DFT results

Compound; Space group; System; Method; Calculated E_gap (HOMO-LUMO) [eV]
Cd₂SSe; P4/mmm, No. 123; neutral selenium vacancy (V(Se)), simulation box of 32 atoms; PBE+D3; 0.000